{"compound": "Rb2PuO2Br4", "space_group": "C2/m, monoclinic", "method": "r2SCAN+rVV10 shifted to the HSE06 gap", "n (λ = 589 nm, E at 42° to c)": 1.82, "refractive index for 589 nm light polarised at an angle of 41° to the a-axis": 1.95, "refractive index nb at 589 nm": 2.04}
{"compound": "Ca2P6O17", "space_group": "P2_1, monoclinic", "method": "r2SCAN meta-GGA", "volumetric mass density [g/cc]": 2.37}
{"compound": "wurtzite HgS", "space_group": "P63mc", "method": "r2SCAN+rVV10", "solar-weighted absorptance of an optically thick sample [%]": 75, "luminous transmittance of a 10 nm thick film [%]": 65, "spectral extent of optical hyperbolicity [eV]": 0.00, "average interband dielectric loss factor ε″ over the 800–2500 nm band": 3.0}
{"compound": "V2CrGa2", "space_group": "C2/m, monoclinic", "method": "r2SCAN meta-GGA", "⟨q_Bader⟩(V) [e]": 0.56, "⟨q_Bader⟩(Cr) [e]": 0.18, "⟨q_Bader⟩(Ga) [e]": -0.65}
{"compound": "CaCuGe", "space_group": "P-6m2, hexagonal", "method": "r2SCAN meta-GGA", "ε′(633 nm)": 4.5, "imaginary part of the dielectric function at 633 nm": 12}
{"compound": "Ba2PbSbAs", "space_group": "P2_1/m, monoclinic", "method": "r2SCAN+rVV10", "atomic volume [Å³ per atom]": 38.9}
{"compound": "W4Mo5", "space_group": "I4/mmm, tetragonal", "method": "r2SCAN meta-GGA", "zz component of the W electric-field-gradient tensor in its principal axis system [×10²¹ V/m²]": -1.64, "W quadrupolar asymmetry parameter ηQ": 0.20}
{"compound": "Ba3Au", "space_group": "Cmcm, orthorhombic", "method": "r2SCAN+rVV10", "magnetic moment on the gold atom [Bohr magnetons]": -0.03}
{"compound": "Rb2Po", "space_group": "Fm-3m, cubic", "method": "r2SCAN+rVV10", "VB1–VB2 splitting [eV]": 0.00}
{"compound": "HfFe4Pd", "space_group": "F-43m, cubic", "method": "r2SCAN meta-GGA", "atomic volume [Å³ per atom]": 13.7}
{"compound": "PrPS", "space_group": "Pnma, orthorhombic", "method": "r2SCAN meta-GGA", "elastic modulus c44 [GPa]": 38.2, "elastic modulus c55 [GPa]": 37.5, "elastic modulus c66 [GPa]": 43.4}
{"compound": "BiGaRuO6", "space_group": "P42nm", "method": "r2SCAN meta-GGA", "heat of formation [eV per atom]": -1.33}
{"compound": "Pt2AuGe4", "space_group": "R-3m, rhombohedral", "method": "r2SCAN meta-GGA", "interband ε2 at 3 eV": 15, "interband ε2 at 5 eV": 7.1}
{"compound": "Ba12Pt5In", "space_group": "C2/m", "method": "r2SCAN+rVV10", "heat of formation [eV per atom]": -0.58}
{"compound": "Mg2InSi", "space_group": "P21/m", "method": "r2SCAN meta-GGA", "DOS at the Fermi level [per eV per atom]": 0.26}
{"compound": "Y2AlSi2", "space_group": "Immm", "method": "r2SCAN meta-GGA", "mean Bader atomic volume of yttrium [Å^3]": 16.3, "mean Bader atomic volume of aluminum [Å^3]": 15.7, "mean Bader atomic volume of silicon [Å^3]": 26.7}
{"compound": "lanthanum lutetium oxide", "space_group": "R-3, rhombohedral", "method": "r2SCAN meta-GGA", "formation energy relative to the convex hull [meV atom⁻¹]": 74, "E_coh per atom [eV per atom]": 7.07, "volumetric mass density [g/cc]": 7.75}
{"compound": "LiLaOTe", "space_group": "P4/nmm, tetragonal", "method": "r2SCAN meta-GGA", "computed energy band gap [eV]": 2.64}
{"compound": "WF5", "space_group": "C2/c", "method": "r2SCAN+U+rVV10", "effective density of states in the valence band at 300 K [cm⁻³]": 5.7e+20, "ΔE to next VB (same spin) [eV]": 0.00}
{"compound": "TlPbMnCl6", "space_group": "P1", "method": "r2SCAN+U+rVV10", "width of the fully spin-polarized energy window below the VBM [eV]": 0.21, "CBM offset between the two spin channels [eV]": 2.40}
{"compound": "Ba8RhP3Br4", "space_group": "R-3m, rhombohedral", "method": "r2SCAN+rVV10", "electron occupation of the 4p subshell per bromine atom": 5.8, "normalized first moment of the occupied Br 4p projected density of states about the VBM [eV]": -4.13}
{"compound": "Ra4AsBr4", "space_group": "C2/m", "method": "r2SCAN+rVV10", "volume-normalized absorption cross section of a small nanosphere in water (400–700 nm) [μm²/μm³]": 7.4, "volume-normalized absorption cross section of a small nanosphere in water (700–1350 nm) [μm²/μm³]": 10}
{"compound": "Zr3NbZn2", "space_group": "P4/mmm", "method": "r2SCAN meta-GGA", "mean Bader atomic volume of zirconium [Å^3]": 17.2, "mean Bader atomic volume of niobium [Å^3]": 22.5, "mean Bader atomic volume of zinc [Å^3]": 20.3}
{"compound": "CaLa4Se5", "space_group": "I4/m, tetragonal", "method": "r2SCAN+rVV10", "intensity reflection coefficient at 450 nm [%]": 10, "intensity reflection coefficient at 550 nm [%]": 22, "intensity reflection coefficient at 633 nm [%]": 20, "intensity reflection coefficient at 650 nm [%]": 25}